Relaxed structures from a DFT study of I on Te's site in Mg3CdTe4 (P-43m)

They can include metastable forms and reference structures, such as a clean host or a free molecule. Learned potentials proposed many of the starting structures, and made any amorphous part.

A periodic cell (Cd6IMg18Te23, charge +1), relaxed in r2SCAN+rVV10:
48
Lattice="6.4584 -6.4584 6.4584 6.4584 -6.4584 -6.4584 6.4584 12.9167 0" pbc="T T T"
I 8.088 -4.834 -4.829
Te 11.304 -1.612 -4.78
Te 8.079 1.652 -4.789
Te 11.264 4.814 -4.765
Mg 9.707 0.047 -3.217
Mg 12.95 3.214 -3.22
Mg 6.456 3.256 -3.202
Mg 9.657 6.492 -3.208
Mg 9.812 -6.507 -3.113
Mg 6.402 -3.122 -3.133
Te 1.698 -1.665 -1.665
Te 11.276 -11.232 -1.644
Te 8.091 -8.067 -1.633
Te 4.844 -4.823 -1.629
Te 11.31 -4.769 -1.611
Te 8.136 -1.616 -1.625
Te 14.585 -1.622 -1.614
Te 4.83 1.635 -1.607
Te 11.301 1.656 -1.617
Te 8.108 4.829 -1.615
Cd 6.459 -6.456 0.033
Cd 12.932 -6.427 0.019
Mg 3.251 -3.245 0.029
Mg 9.707 -3.203 0.039
Mg 16.131 -3.237 0.031
Cd 6.5 0.021 0.008
Cd 12.921 -0.007 -0.004
Mg 9.709 3.244 0.018
Mg 16.124 3.243 0.017
Mg 3.329 3.341 -0.047
Cd 6.46 6.462 -0.009
Te 11.288 -8.081 1.626
Te 8.102 -4.809 1.635
Te 4.837 -1.612 1.629
Te 8.115 1.645 1.648
Te 14.548 1.636 1.629
Te 8.098 8.093 1.63
Te 11.294 -1.612 1.66
Te 11.293 4.836 1.661
Mg 9.708 -6.42 3.214
Mg 6.486 -3.208 3.218
Mg 9.703 0.02 3.248
Mg 12.916 3.208 3.224
Mg 6.51 3.251 3.239
Mg 9.684 6.475 3.227
Te 8.091 -1.618 4.843
Te 11.282 1.654 4.851
Cd 12.678 6.196 6.212

A periodic cell (Cd6IMg18Te23, charge -1), relaxed in r2SCAN+rVV10:
48
Lattice="6.4584 -6.4584 6.4584 6.4584 -6.4584 -6.4584 6.4584 12.9167 0" pbc="T T T"
Cd 7.521 -7.482 -5.388
I 8.124 -4.235 -4.826
Te 11.336 -1.478 -4.804
Te 11.139 4.753 -4.846
Mg 9.401 -6.78 -3.463
Mg 9.66 0.13 -3.263
Mg 12.813 -3.23 -3.209
Mg 12.942 3.367 -3.239
Mg 9.695 6.433 -3.243
Mg 6.338 -2.968 -3.086
Te 11.074 -4.935 -1.836
Te 4.897 -4.86 -1.661
Te 14.505 -1.625 -1.699
Te 8.132 -1.503 -1.597
Te 4.786 1.674 -1.599
Te 11.296 1.69 -1.647
Te 8.049 4.861 -1.628
Te 14.573 4.721 -1.424
Cd 12.784 -6.428 -0.118
Mg 9.685 -3.264 -0.082
Mg 3.285 -3.171 -0.074
Mg 3.353 3.559 -0.134
Mg 16.056 -3.24 -0.041
Cd 12.892 -0.011 -0.032
Mg 16.259 3.034 -0.005
Mg 9.696 3.294 -0.034
Cd 6.528 6.601 0.015
Cd 6.489 -6.463 0.084
Cd 6.474 0.084 0.06
Te 11.224 -8.051 1.594
Te 8.104 -4.757 1.644
Te 14.42 -4.828 1.569
Te 4.961 -1.693 1.616
Te 11.243 -1.654 1.59
Te 14.527 1.575 1.635
Te 8.092 1.751 1.643
Te 11.216 4.875 1.66
Te 8.176 8.179 1.661
Mg 9.652 -6.433 3.214
Mg 12.884 -3.203 3.228
Mg 9.68 0.047 3.157
Mg 12.904 3.239 3.159
Mg 6.374 -3.354 3.334
Mg 9.757 6.582 3.343
Te 8.037 -1.552 4.721
Te 14.56 4.783 4.707
Te 11.263 1.656 4.794
Te 5.033 -5.033 5.021

A periodic cell (Cd6IMg18Te23, atomic moments summing to 0.5 μB), relaxed in r2SCAN+rVV10:
48
Lattice="6.4584 -6.4584 6.4584 6.4584 -6.4584 -6.4584 6.4584 12.9167 0" pbc="T T T"
Te 11.31 -1.582 -4.784
Te 8.072 1.626 -4.798
Te 11.209 4.753 -4.751
I 8.273 -4.612 -4.62
Mg 9.693 0.043 -3.203
Mg 6.46 3.24 -3.208
Mg 12.897 3.215 -3.222
Mg 9.669 6.444 -3.221
Mg 9.807 -6.528 -3.097
Mg 6.367 -3.094 -3.098
Te 11.321 -4.792 -1.599
Te 8.11 -1.594 -1.596
Te 14.581 -1.637 -1.633
Te 4.811 1.634 -1.628
Te 11.299 1.631 -1.595
Te 8.079 4.833 -1.606
Te 14.522 4.847 -1.628
Te 11.304 8.064 -1.623
Mg 3.352 3.375 -0.065
Cd 6.467 -6.452 0.046
Cd 12.942 -6.455 0.016
Mg 9.693 -3.217 0.023
Mg 16.13 -3.244 0.032
Cd 12.938 -0.03 0.004
Cd 6.483 0.055 0.029
Mg 16.116 3.214 -0.022
Mg 9.71 3.257 0.002
Cd 6.461 6.498 -0.006
Mg 9.679 9.679 -0.026
Te 11.283 -8.098 1.597
Te 8.101 -4.804 1.645
Te 4.813 -1.601 1.6
Te 14.553 1.614 1.626
Te 8.083 8.117 1.622
Te 11.285 -1.637 1.654
Te 8.117 1.672 1.653
Te 11.284 4.838 1.655
Mg 9.687 -6.472 3.212
Mg 6.427 -3.214 3.205
Mg 9.698 0.014 3.23
Mg 12.921 3.199 3.205
Mg 6.487 3.254 3.241
Mg 9.67 6.491 3.214
Te 14.604 4.746 4.727
Te 4.768 -4.76 4.753
Te 8.084 -1.627 4.813
Te 11.267 1.646 4.828
Cd 12.866 6.383 6.4

A periodic cell (Cd6IMg18Te23, atomic moments summing to 0.4 μB), relaxed in r2SCAN+rVV10:
48
Lattice="6.4584 -6.4584 6.4584 6.4584 -6.4584 -6.4584 6.4584 12.9167 0" pbc="T T T"
I 8.036 -4.857 -4.86
Te 11.256 -1.654 -4.8
Te 11.266 4.811 -4.713
Mg 9.657 0.024 -3.257
Mg 9.726 -6.511 -3.191
Mg 6.387 -3.163 -3.179
Mg 12.908 3.169 -3.23
Mg 9.626 6.462 -3.231
Te 11.264 -11.174 -1.655
Te 11.267 -4.819 -1.652
Te 14.536 4.808 -1.663
Te 11.275 8.076 -1.653
Te 1.744 -1.657 -1.65
Te 8.101 -1.638 -1.647
Te 14.543 -1.649 -1.634
Te 4.807 1.627 -1.64
Te 11.264 1.596 -1.632
Te 8.064 4.809 -1.625
Cd 12.923 -6.458 -0.028
Mg 9.675 -3.243 0.002
Mg 16.19 -3.187 0.015
Cd 6.467 0.008 -0.013
Cd 12.9 -0.038 -0.007
Mg 9.696 3.231 -0.023
Mg 16.093 3.212 0.01
Mg 3.264 3.271 -0.041
Cd 6.426 6.435 -0.001
Cd 12.895 6.424 -0.031
Mg 9.67 9.629 0.014
Te 11.281 -8.095 1.592
Te 8.071 -4.842 1.602
Te 14.532 -4.816 1.599
Te 11.265 -1.663 1.637
Te 4.804 -1.622 1.596
Te 8.098 1.631 1.625
Te 14.493 1.626 1.633
Te 11.279 4.815 1.62
Te 8.081 8.037 1.638
Mg 9.687 -6.458 3.191
Mg 6.446 -3.223 3.179
Mg 12.915 -3.24 3.224
Mg 9.693 -0.007 3.223
Mg 6.471 3.223 3.224
Mg 12.918 3.262 3.277
Mg 9.725 6.459 3.267
Te 8.086 -1.653 4.803
Te 11.271 1.613 4.83
Cd 11.955 5.495 5.494

A periodic cell (Cd6IMg18Te23, charge -1), relaxed in r2SCAN+rVV10:
48
Lattice="6.4584 -6.4584 6.4584 6.4584 -6.4584 -6.4584 6.4584 12.9167 0" pbc="T T T"
I 8.038 -4.868 -4.857
Te 11.232 -1.675 -4.805
Te 11.307 4.849 -4.651
Mg 9.65 0.033 -3.276
Mg 9.73 -6.537 -3.198
Mg 6.381 -3.162 -3.19
Mg 12.897 -3.249 -3.234
Mg 12.9 3.162 -3.226
Mg 9.628 6.452 -3.222
Te 8.1 -1.633 -1.657
Te 4.824 1.64 -1.659
Te 14.552 4.795 -1.663
Te 11.269 8.103 -1.657
Te 11.281 -11.118 -1.612
Te 11.255 -4.841 -1.645
Te 1.785 -1.606 -1.599
Te 14.45 -1.648 -1.626
Te 11.267 1.565 -1.634
Te 8.033 4.814 -1.628
Mg 16.305 -3.078 -0.076
Mg 9.693 3.231 -0.081
Mg 3.253 3.255 -0.054
Cd 12.895 6.429 -0.081
Cd 12.964 -6.432 -0.01
Mg 9.656 -3.26 -0.002
Cd 6.469 0.023 -0.021
Mg 16.09 3.207 0.026
Mg 9.654 9.635 0.013
Cd 12.903 -0.009 0.051
Cd 6.454 6.436 0.056
Te 11.27 4.812 1.529
Te 11.303 -8.075 1.581
Te 8.061 -4.853 1.611
Te 14.601 -4.754 1.554
Te 11.245 -1.684 1.631
Te 4.821 -1.618 1.579
Te 8.107 1.642 1.622
Te 14.463 1.678 1.702
Te 8.134 8.005 1.697
Mg 9.697 -6.482 3.202
Mg 6.421 -3.226 3.193
Mg 12.934 -3.242 3.193
Mg 9.689 -0.027 3.22
Mg 12.844 3.362 3.371
Mg 9.812 6.384 3.363
Te 8.081 -1.657 4.801
Te 11.283 1.525 4.834
Cd 11.771 5.329 5.314

A periodic cell (Cd12IMg36Te47, charge +1), relaxed in r2SCAN+rVV10:
96
Lattice="6.4584 12.9167 6.4584 6.4584 6.4584 -12.9167 -6.4584 12.9167 -6.4584" pbc="T T T"
Mg 0.027 16.118 -16.122
Te 1.634 17.76 -14.547
Mg 3.203 9.703 -12.898
Cd 0.01 12.925 -12.914
Mg -3.221 16.151 -12.906
Mg 3.245 16.151 -12.901
Cd 0.017 19.39 -12.884
Mg 3.243 22.617 -12.886
Te 4.843 11.285 -11.293
Te 1.644 14.558 -11.274
Te -1.626 17.746 -11.275
Te 4.837 17.747 -11.273
Te 1.649 21.021 -11.272
Te 4.838 24.213 -11.273
Mg 3.201 6.479 -9.668
Mg 0.012 9.694 -9.685
Mg -3.206 12.936 -9.719
Mg 3.238 12.93 -9.676
Mg 0.015 16.159 -9.684
Mg 6.471 16.152 -9.675
Mg 3.244 19.384 -9.68
Mg 0.015 22.618 -9.68
Mg 6.463 22.612 -9.68
Mg 3.239 25.835 -9.676
Mg 6.387 9.787 -9.589
Te 4.839 8.085 -8.09
Te 1.647 11.287 -8.091
Te 8.123 11.286 -8.09
Te -1.632 14.545 -8.079
Te 4.83 14.561 -8.085
Te 1.645 17.745 -8.089
Te 8.111 17.748 -8.08
Te 4.833 21.018 -8.091
Te 1.647 24.207 -8.085
Te 8.101 24.209 -8.092
Te 4.826 27.476 -8.083
Cd 0.01 6.464 -6.453
Cd 0.038 12.933 -6.451
Mg -3.126 16.248 -6.528
Cd 0.019 19.388 -6.467
Cd 6.458 19.38 -6.459
Mg 3.242 22.611 -6.461
Mg -3.204 9.657 -6.437
Mg 3.237 9.702 -6.445
Cd 6.456 12.931 -6.444
Mg 9.668 16.125 -6.447
Mg 3.24 16.16 -6.447
Te 1.647 8.098 -4.817
Te -1.624 11.3 -4.835
Te 4.832 11.29 -4.816
I -4.822 14.545 -4.825
Te 8.094 14.547 -4.803
Te 1.648 14.562 -4.813
Te -1.625 17.747 -4.795
Te 4.839 17.749 -4.818
Te 11.271 17.721 -4.774
Te 1.658 21.004 -4.829
Te 8.094 21.011 -4.822
Te 4.84 24.201 -4.823
Mg 0.024 3.245 -3.259
Mg 0.012 22.579 -3.255
Mg -3.22 6.465 -3.223
Mg 3.246 6.469 -3.224
Mg 0.019 9.693 -3.218
Mg 3.24 12.926 -3.217
Mg 0.037 16.16 -3.219
Mg 6.459 16.152 -3.22
Mg 3.244 19.375 -3.225
Mg -3.112 12.845 -3.121
Te 1.687 24.177 -1.654
Te 1.627 4.826 -1.617
Te -1.63 8.107 -1.635
Te 4.835 8.102 -1.632
Te 1.646 11.288 -1.626
Te -1.62 14.585 -1.626
Te 4.83 14.56 -1.628
Te 8.101 17.739 -1.625
Te 1.65 17.755 -1.623
Te -1.618 21.028 -1.621
Te 4.838 21.015 -1.636
Cd 0.012 6.495 0.009
Mg 3.244 9.693 0.009
Cd 0.022 12.915 0.018
Cd 6.464 12.92 -0.005
Mg 3.241 16.154 0.003
Cd 0.012 19.379 0.008
Te 1.65 8.103 1.648
Te 4.84 11.289 1.649
Te 1.642 14.571 1.639
Te 8.099 14.552 1.633
Te 4.829 17.751 1.64
Te 1.645 21.013 1.642
Mg 3.243 6.486 3.241
Mg 3.215 12.917 3.212
Te 4.813 14.595 4.808
Cd 6.221 12.662 6.212

A periodic cell (Cd12IMg36Te47, charge -1), relaxed in r2SCAN+rVV10:
96
Lattice="6.4584 12.9167 6.4584 6.4584 6.4584 -12.9167 -6.4584 12.9167 -6.4584" pbc="T T T"
Cd 1.066 18.33 -18.281
Mg 2.969 19.017 -16.378
Mg 0.015 16.224 -16.146
Te 4.636 20.865 -14.725
Te 4.828 14.529 -14.544
Te 4.844 27.47 -14.525
Te 1.623 17.641 -14.346
Cd 6.359 19.409 -13.001
Mg 3.263 22.542 -12.964
Cd 6.469 12.905 -12.899
Cd 6.492 25.848 -12.871
Mg 3.269 16.062 -12.815
Cd 0.018 19.36 -12.831
Te 4.764 11.302 -11.309
Te 8.094 14.553 -11.27
Te -1.645 17.702 -11.259
Te 4.84 17.742 -11.264
Te 8.066 20.938 -11.297
Te 4.837 24.152 -11.302
Te 1.614 14.495 -11.238
Te 1.653 21.037 -11.25
Mg 3.215 12.899 -9.659
Mg 9.703 12.953 -9.665
Mg -0.009 16.11 -9.671
Mg 6.47 16.163 -9.667
Mg 3.242 19.373 -9.677
Mg 6.483 22.57 -9.696
Mg 3.268 25.808 -9.687
Mg 9.685 25.786 -9.677
Mg 9.768 19.455 -9.588
Mg 6.349 9.911 -9.548
Te 4.875 8.053 -8.102
Te 1.647 11.242 -8.091
Te 4.813 14.557 -8.085
Te 1.634 17.728 -8.106
Te 8.098 17.744 -8.094
Te 4.833 20.999 -8.074
Te 8.137 24.118 -8.079
Te 1.651 24.206 -8.071
Te 4.874 27.426 -8.103
Te 8.115 11.354 -8.01
Te -1.648 14.537 -8.047
Mg -3.094 16.402 -6.581
Mg 3.246 9.638 -6.477
Mg -3.198 9.712 -6.49
Cd 0.062 19.435 -6.488
Mg 9.786 22.445 -6.524
Cd 6.495 25.772 -6.488
Mg 3.253 28.995 -6.465
Cd 0.056 12.914 -6.446
Cd 6.421 12.948 -6.393
Mg 9.651 16.12 -6.449
Mg 3.226 16.156 -6.442
Cd 6.477 19.359 -6.434
Mg 3.256 22.614 -6.439
Te 1.658 8.047 -4.852
Te -1.474 11.192 -4.852
Te 4.794 11.256 -4.818
Te 8.082 14.527 -4.778
Te 1.639 14.577 -4.8
I -4.795 15.091 -4.814
Te 4.83 17.723 -4.805
Te 11.159 17.681 -4.802
Te -1.558 17.831 -4.805
Te 1.67 21.01 -4.818
Te 8.11 20.998 -4.803
Te 4.858 24.192 -4.806
Mg 3.245 6.463 -3.247
Mg 0.07 9.624 -3.208
Mg 6.472 9.715 -3.212
Mg 3.211 12.905 -3.221
Mg -0.075 16.091 -3.192
Mg 6.46 16.133 -3.194
Mg 3.21 19.334 -3.206
Mg 9.677 19.324 -3.217
Mg 0.002 22.603 -3.239
Mg 6.451 22.556 -3.218
Mg 3.223 25.808 -3.227
Te 1.594 4.857 -1.706
Te 1.662 24.151 -1.721
Te 4.819 8.113 -1.638
Te 1.626 11.282 -1.614
Te 4.813 14.526 -1.622
Te 1.595 17.694 -1.623
Te 8.1 17.703 -1.59
Te 4.832 20.937 -1.62
Mg 3.231 9.713 0.022
Cd 6.463 12.91 0.036
Mg 3.197 16.107 0.023
Cd 6.433 19.298 0.037
Te 4.807 11.291 1.654
Te 8.097 14.552 1.655
Te 4.813 17.665 1.672
Te 1.671 21.013 1.66
Mg 6.365 16.006 3.326
Te 5.009 14.341 5.01

A periodic cell (Cd12IMg36Te47, atomic moments summing to 0.4 μB), relaxed in r2SCAN+rVV10:
96
Lattice="6.4584 12.9167 6.4584 6.4584 6.4584 -12.9167 -6.4584 12.9167 -6.4584" pbc="T T T"
I 1.592 20.981 -17.773
Mg 0.016 16.127 -16.125
Mg 3.245 25.848 -16.127
Te 1.641 17.758 -14.544
Mg 3.208 9.705 -12.904
Cd 0.007 12.926 -12.911
Mg -3.218 16.155 -12.916
Mg 3.248 16.161 -12.899
Cd 0.015 19.394 -12.896
Mg 3.244 22.618 -12.896
Te 4.832 11.296 -11.278
Te 1.644 14.567 -11.269
Te -1.623 17.751 -11.276
Te 4.839 17.753 -11.27
Te 1.65 21.024 -11.268
Te 4.838 24.202 -11.267
Mg 3.211 6.473 -9.666
Mg 0.003 9.697 -9.68
Mg -3.206 12.931 -9.707
Mg 3.236 12.938 -9.665
Mg 0.018 16.172 -9.672
Mg 6.471 16.161 -9.665
Mg 3.251 19.392 -9.67
Mg 0.021 22.628 -9.67
Mg 6.477 22.606 -9.678
Mg 3.243 25.851 -9.685
Mg 6.412 9.755 -9.626
Te 4.833 8.105 -8.083
Te 1.644 11.291 -8.082
Te 8.106 11.284 -8.087
Te -1.628 14.563 -8.08
Te 4.83 14.564 -8.075
Te 1.651 17.759 -8.078
Te 8.091 17.756 -8.071
Te 4.831 21.032 -8.077
Te 1.661 24.217 -8.085
Te 8.094 24.221 -8.084
Te 4.833 27.471 -8.074
Cd 0.01 6.468 -6.454
Mg -3.176 16.201 -6.49
Cd 6.462 19.383 -6.453
Mg -3.206 9.667 -6.445
Mg 3.242 9.712 -6.434
Cd 0.024 12.936 -6.446
Cd 6.477 12.946 -6.432
Mg 3.247 16.17 -6.437
Mg 9.754 16.207 -6.426
Cd 0.024 19.4 -6.439
Mg 3.233 22.614 -6.437
Te 1.648 8.104 -4.81
Te -1.627 11.299 -4.819
Te 4.84 11.302 -4.806
Te 1.65 14.566 -4.808
Te 8.117 14.571 -4.825
Te -1.63 17.74 -4.806
Te 4.835 17.759 -4.801
Te 1.632 21.026 -4.801
Te 8.093 21.021 -4.81
Te 4.847 24.21 -4.823
Te 11.303 17.762 -4.696
Mg 0.017 3.247 -3.252
Mg -3.22 6.457 -3.222
Mg 3.252 6.474 -3.217
Mg 0.018 9.702 -3.211
Mg -3.175 12.883 -3.177
Mg 3.248 12.935 -3.206
Mg 0.022 16.16 -3.212
Mg 6.481 16.158 -3.225
Mg 3.233 19.392 -3.218
Mg 0.03 22.662 -3.164
Te 1.641 4.832 -1.622
Te -1.631 8.108 -1.632
Te 4.843 8.105 -1.628
Te 1.647 11.295 -1.622
Te -1.634 14.571 -1.635
Te 4.841 14.576 -1.628
Te 1.653 17.744 -1.62
Te 8.098 17.752 -1.613
Te -1.618 21.001 -1.617
Te 4.845 21.012 -1.628
Te 1.764 24.216 -1.618
Cd 0.013 6.486 0.009
Mg 3.252 9.702 0.011
Cd 0.022 12.935 0.021
Cd 6.468 12.925 0
Mg 3.242 16.149 0.021
Cd 0.011 19.376 0.009
Te 1.65 8.105 1.65
Te 4.85 11.295 1.628
Te 8.11 14.562 1.632
Te 4.838 17.764 1.635
Te 1.65 21.011 1.648
Te 1.654 14.547 1.653
Mg 3.29 12.937 3.284
Te 4.837 14.676 4.835
Cd 5.533 11.987 5.528

A periodic cell (Cd6IMg18Te23, charge +1), relaxed in HSE06:
48
Lattice="6.4584 -6.4584 6.4584 6.4584 -6.4584 -6.4584 6.4584 12.9167 0" pbc="T T T"
I 8.088 -4.834 -4.829
Te 11.304 -1.612 -4.78
Te 8.079 1.652 -4.789
Te 11.264 4.814 -4.765
Mg 9.707 0.047 -3.217
Mg 12.95 3.214 -3.22
Mg 6.456 3.256 -3.202
Mg 9.657 6.492 -3.208
Mg 9.812 -6.507 -3.113
Mg 6.402 -3.122 -3.133
Te 1.698 -1.665 -1.665
Te 11.276 -11.232 -1.644
Te 8.091 -8.067 -1.633
Te 4.844 -4.823 -1.629
Te 11.31 -4.769 -1.611
Te 8.136 -1.616 -1.625
Te 14.585 -1.622 -1.614
Te 4.83 1.635 -1.607
Te 11.301 1.656 -1.617
Te 8.108 4.829 -1.615
Cd 6.459 -6.456 0.033
Cd 12.932 -6.427 0.019
Mg 3.251 -3.245 0.029
Mg 9.707 -3.203 0.039
Mg 16.131 -3.237 0.031
Cd 6.5 0.021 0.008
Cd 12.921 -0.007 -0.004
Mg 9.709 3.244 0.018
Mg 16.124 3.243 0.017
Mg 3.329 3.341 -0.047
Cd 6.46 6.462 -0.009
Te 11.288 -8.081 1.626
Te 8.102 -4.809 1.635
Te 4.837 -1.612 1.629
Te 8.115 1.645 1.648
Te 14.548 1.636 1.629
Te 8.098 8.093 1.63
Te 11.294 -1.612 1.66
Te 11.293 4.836 1.661
Mg 9.708 -6.42 3.214
Mg 6.486 -3.208 3.218
Mg 9.703 0.02 3.248
Mg 12.916 3.208 3.224
Mg 6.51 3.251 3.239
Mg 9.684 6.475 3.227
Te 8.091 -1.618 4.843
Te 11.282 1.654 4.851
Cd 12.678 6.196 6.212

A periodic cell (Cd6IMg18Te23, net moment 1 μB), relaxed in HSE06:
48
Lattice="6.4584 -6.4584 6.4584 6.4584 -6.4584 -6.4584 6.4584 12.9167 0" pbc="T T T"
I 8.041 -4.857 -4.855
Te 11.253 -1.655 -4.808
Te 11.266 4.809 -4.71
Mg 9.66 0.019 -3.251
Mg 9.728 -6.519 -3.192
Mg 6.382 -3.168 -3.18
Mg 12.913 3.173 -3.231
Mg 9.63 6.463 -3.231
Te 11.258 -11.171 -1.657
Te 11.266 -4.825 -1.654
Te 1.745 -1.657 -1.653
Te 14.536 4.815 -1.656
Te 8.091 -1.64 -1.647
Te 14.53 -1.646 -1.635
Te 4.812 1.623 -1.64
Te 11.268 1.599 -1.632
Te 8.063 4.809 -1.628
Te 11.276 8.076 -1.648
Cd 12.921 -6.456 -0.027
Mg 9.675 -3.243 -0.001
Mg 16.187 -3.189 0.012
Cd 6.466 0.008 -0.014
Cd 12.897 -0.035 -0.006
Mg 9.692 3.229 -0.022
Mg 16.096 3.215 0.012
Mg 3.264 3.269 -0.048
Cd 6.43 6.432 -0.003
Cd 12.895 6.428 -0.03
Mg 9.672 9.636 0.014
Te 11.284 -8.091 1.595
Te 8.071 -4.842 1.601
Te 14.533 -4.823 1.603
Te 11.261 -1.659 1.635
Te 4.816 -1.623 1.596
Te 8.095 1.625 1.624
Te 14.495 1.625 1.63
Te 11.279 4.817 1.609
Te 8.08 8.038 1.632
Mg 9.685 -6.457 3.192
Mg 6.45 -3.227 3.185
Mg 12.912 -3.239 3.22
Mg 9.69 -0.008 3.225
Mg 6.467 3.221 3.222
Mg 12.913 3.261 3.273
Mg 9.723 6.455 3.266
Te 8.081 -1.65 4.809
Te 11.273 1.603 4.832
Cd 11.975 5.517 5.515

A periodic cell (Cd6IMg18Te23, charge -1), relaxed in HSE06:
48
Lattice="6.4584 -6.4584 6.4584 6.4584 -6.4584 -6.4584 6.4584 12.9167 0" pbc="T T T"
Cd 7.501 -7.468 -5.401
I 8.129 -4.218 -4.822
Te 11.335 -1.476 -4.813
Te 11.13 4.744 -4.834
Mg 9.402 -6.793 -3.468
Mg 9.659 0.124 -3.263
Mg 12.816 -3.229 -3.216
Mg 12.939 3.357 -3.234
Mg 9.693 6.436 -3.243
Mg 6.335 -2.968 -3.089
Te 11.077 -4.93 -1.835
Te 4.896 -4.858 -1.661
Te 14.5 -1.626 -1.69
Te 8.123 -1.502 -1.597
Te 4.79 1.671 -1.599
Te 11.289 1.684 -1.641
Te 8.048 4.859 -1.632
Te 14.567 4.72 -1.421
Cd 12.781 -6.42 -0.118
Mg 9.68 -3.263 -0.079
Mg 3.286 -3.177 -0.066
Mg 3.357 3.557 -0.14
Mg 16.061 -3.24 -0.042
Cd 12.897 -0.007 -0.032
Mg 16.254 3.046 0.004
Mg 9.695 3.296 -0.03
Cd 6.533 6.598 0.011
Cd 6.49 -6.465 0.077
Cd 6.476 0.083 0.062
Te 11.23 -8.039 1.598
Te 8.103 -4.767 1.639
Te 14.425 -4.829 1.568
Te 4.975 -1.7 1.611
Te 11.246 -1.648 1.587
Te 14.524 1.575 1.636
Te 8.093 1.742 1.641
Te 11.226 4.876 1.656
Te 8.17 8.169 1.66
Mg 9.648 -6.431 3.218
Mg 12.883 -3.204 3.224
Mg 9.683 0.046 3.16
Mg 12.903 3.238 3.164
Mg 6.39 -3.349 3.334
Mg 9.755 6.573 3.341
Te 8.041 -1.542 4.732
Te 14.571 4.775 4.705
Te 11.268 1.649 4.798
Te 5.015 -5.011 5.01

A periodic cell (Cd6IMg18Te23, net moment 1 μB), relaxed in HSE06:
48
Lattice="6.4584 -6.4584 6.4584 6.4584 -6.4584 -6.4584 6.4584 12.9167 0" pbc="T T T"
Te 11.338 -1.557 -4.8
Te 8.09 1.619 -4.78
Te 11.232 4.769 -4.807
I 8.403 -4.485 -4.484
Mg 12.927 -3.205 -3.215
Mg 9.705 0.024 -3.191
Mg 6.456 3.228 -3.208
Mg 12.878 3.22 -3.242
Mg 9.68 6.418 -3.246
Mg 9.827 -6.544 -3.072
Mg 6.352 -3.068 -3.064
Te 11.346 -4.809 -1.569
Te 8.105 -1.573 -1.56
Te 14.578 -1.644 -1.64
Te 4.794 1.622 -1.637
Te 11.305 1.628 -1.594
Te 8.079 4.829 -1.618
Te 14.515 4.83 -1.638
Te 11.29 8.056 -1.636
Mg 3.371 3.394 -0.076
Mg 9.669 9.688 -0.054
Cd 6.467 -6.453 0.038
Cd 12.971 -6.475 0.039
Mg 16.127 -3.253 0.022
Mg 9.696 -3.227 0.023
Cd 0.063 0.034 0.027
Cd 12.942 -0.04 0.001
Cd 6.464 0.077 0.046
Mg 9.698 3.247 -0.006
Mg 16.124 3.191 -0.049
Cd 6.474 6.524 -0.028
Te 11.276 -8.119 1.591
Te 8.099 -4.812 1.645
Te 4.8 -1.61 1.595
Te 14.564 1.608 1.617
Te 11.276 4.83 1.637
Te 8.092 8.131 1.617
Te 11.291 -1.644 1.651
Te 8.11 1.678 1.663
Mg 9.672 -6.498 3.204
Mg 6.408 -3.234 3.198
Mg 9.688 -0.003 3.22
Mg 12.915 3.192 3.185
Mg 9.665 6.479 3.201
Te 14.567 4.75 4.727
Te 8.073 -1.648 4.799
Te 11.256 1.643 4.805
Te 11.235 8.117 4.753

A periodic cell (Cd6IMg18Te23, charge +1), relaxed in DD-RSH-CAM:
48
Lattice="6.4584 -6.4584 6.4584 6.4584 -6.4584 -6.4584 6.4584 12.9167 0" pbc="T T T"
I 8.092 -4.829 -4.823
Te 11.298 -1.615 -4.775
Te 8.085 1.655 -4.784
Te 11.26 4.81 -4.759
Mg 9.707 0.048 -3.214
Mg 12.952 3.215 -3.219
Mg 6.455 3.256 -3.203
Mg 9.657 6.493 -3.21
Mg 9.812 -6.507 -3.114
Mg 6.4 -3.123 -3.133
Te 1.703 -1.667 -1.668
Te 11.271 -11.23 -1.647
Te 8.097 -8.069 -1.637
Te 4.839 -4.821 -1.632
Te 11.305 -4.766 -1.617
Te 8.138 -1.623 -1.63
Te 14.59 -1.624 -1.62
Te 4.825 1.638 -1.613
Te 11.298 1.663 -1.622
Te 8.114 4.825 -1.621
Cd 6.46 -6.456 0.034
Cd 12.933 -6.427 0.018
Mg 3.251 -3.245 0.029
Mg 9.706 -3.204 0.039
Mg 16.132 -3.236 0.031
Cd 6.5 0.021 0.007
Cd 12.921 -0.008 -0.005
Mg 9.709 3.245 0.019
Mg 16.124 3.243 0.017
Mg 3.329 3.339 -0.046
Cd 6.46 6.462 -0.01
Te 11.286 -8.085 1.629
Te 8.105 -4.804 1.641
Te 4.835 -1.616 1.632
Te 14.551 1.641 1.632
Te 8.1 8.098 1.633
Te 11.288 -1.615 1.665
Te 8.121 1.649 1.653
Te 11.29 4.832 1.667
Mg 9.708 -6.421 3.213
Mg 6.484 -3.209 3.219
Mg 12.918 3.209 3.224
Mg 6.51 3.251 3.239
Mg 9.684 6.476 3.226
Mg 9.703 0.02 3.251
Te 8.094 -1.625 4.839
Te 11.279 1.661 4.846
Cd 12.679 6.196 6.213
